## Ag10PtAu (space group Fmmm)
DFT-HSE06 results
formation energy: -0.02 eV per atom

## Cs<sub>3</sub>LiMoWO<sub>8</sub> (space group P3m1)
DFT-r2SCAN results
formation energy: -2.30 eV per atom

## Mg<sub>3</sub>Cu<sub>4</sub>S<sub>5</sub>Se<sub>2</sub> (space group R3m)
DFT-r2SCAN results
formation energy: -0.72 eV per atom

## Cs<sub>3</sub>SbS<sub>3</sub> (space group R3m)
PET-MAD-S 1.6+D3(BJ) (machine-learned potential) results
formation energy: -1.20 eV per atom

## K<sub>4</sub>Na<sub>2</sub>PBi (space group P-6m2)
DFT-PBEsol results
formation energy: -0.32 eV per atom

## GeSbSe<sub>3</sub> (space group R3m)
DFT-HSE06 results
remark: doubtful: it includes the strain energy of another functional's geometry
formation energy: -0.11 eV per atom

## SrN (space group C2/m)
r2SCAN+SOC results
formation energy: -0.65 eV per atom

## Ti2SbP (space group P63/mmc)
DFT-r2SCAN results
formation energy: -1.02 eV per atom

## MnNiPtAl (space group F-43m)
MACE-MPA-0 (machine-learned potential) results
formation energy: -0.58 eV per atom

## Rb2Li2SSe (space group P4mm)
DFT-r2SCAN results
formation energy: -1.40 eV per atom

## Sc<sub>2</sub>InAlN<sub>4</sub> (space group R-3m)
WC results
remark: doubtful: it includes the strain energy of another functional's geometry
formation energy: -1.26 eV per atom

## Zr<sub>4</sub>Au (space group I4/mmm)
r2SCAN+SOC results
formation energy: -0.26 eV per atom